First-principles data

Calculations on the copper gallium iodide CuGaI4 (I-4) with HSE06 yield a calculated energy band gap of 2.96 eV.

Calculations on B6CdO18Sr6Zr (R-3) with HSE06 yield a calculated energy band gap of 5.92 eV.

With HSE06, we obtain for the calcium cadmium oxide Ca2CdO3 (C2/m) a calculated energy band gap of 3.94 eV.

Calculations on the silver rhodium sulfide AgRhS2 (R3m) with HSE06 yield a calculated energy band gap of 1.60 eV.

With rev-vdW-DF2, we obtain for the mercury titanium bromide Hg3Ti5Br10 (Cm) a calculated energy band gap of 0.62 eV.

With HSE06, we obtain for the barium strontium iridium oxide Ba2SrIrO6 (C2/m) a calculated energy band gap of 1.91 eV.

Calculations on intermetallic Fe5GaAl2 (I4/mmm) with r2SCAN yield a calculated energy band gap of 0.00 eV.

Calculations on NaO6SbSr3 (C2) with r2SCAN yield a calculated energy band gap of 2.94 eV.

Calculations on AlFGe3HKMg6O14 (P1) with HSE06 yield a calculated energy band gap of 4.31 eV.

Calculations on Ca4I12LiNaRb2 (C2/m) with HSE06 yield a calculated energy band gap of 4.91 eV.

With r2SCAN, we obtain for the strontium nickel oxide Sr4Ni3O10 (Pbca) a calculated energy band gap of 0.92 eV.

With r2SCAN, we obtain for intermetallic FeNiPt (Cmcm) a calculated energy band gap of 0.00 eV.

With HSE06, we obtain for CsBO2 (R-3c) a calculated energy band gap of 5.62 eV.

Calculations on the beryllium aluminum nitride Be3AlN3 (R3m) with r2SCAN yield a calculated energy band gap of 4.73 eV.

With GW (G0W0 from r2SCAN), we obtain for AlC4NSi4 (Cmc2_1) a calculated energy band gap of 3.83 eV.

With r2SCAN, we obtain for KN18Sc2Si6W6 (C2/m) a calculated energy band gap of 0.00 eV.

Calculations on intermetallic NiPdIn2 (Fm-3m) with r2SCAN yield a calculated energy band gap of 0.00 eV.

Calculations on the lanthanum palladium germanide La3Pd20Ge6 (Fm-3m) with PBEsol yield a calculated energy band gap of 0.00 eV.

With r2SCAN, we obtain for Mg3Ga4Al2Te12 (P1) a calculated energy band gap of 1.89 eV.

Calculations on dolomite-type SrSn(BO3)2 (R-3) with r2SCAN yield a calculated energy band gap of 4.62 eV.

Calculations on GeS2 (Pm) with r2SCAN+rVV10 yield a calculated energy band gap of 0.07 eV. As measured, GeS2 (amorphous) has an optical gap of 3.07 eV (298 K, Tauc gap).

With HSE06, we obtain for the copper indium gallium oxide CuInGaO4 (P2/m) a calculated energy band gap of 2.42 eV.

Calculations on AgCs2S3TeV (Cc) with HSE06 yield a calculated energy band gap of 1.95 eV.

With HSE06, we obtain for lead(II) pyrovanadate (C2/m) a calculated energy band gap of 3.35 eV.